DFT results

Compound  System  Theory  Remark  Si(attacked)–N(leaving) distance [Å]  Distance between the attacked Si and the N of the molecule [Å]  d(N_molecule–H_transferred) [Å]  Distance between the leaving-group nitrogen and the transferring hydrogen [Å]
amorphous Si3N4  reaction Si-N + NH3 → Si-NH2 + H-N of one molecule with one Si-N bond, at one 1.74 Å bond picked as typical, with the attacked Si bonded to 4 N, and the leaving N to 3 Si at angles of 109° and 130° to the bond, with the molecule beside it, before it reacts  r2SCAN+rVV10  a learned potential made the glass; other bonds change too  1.75  2.99  1.02  3.04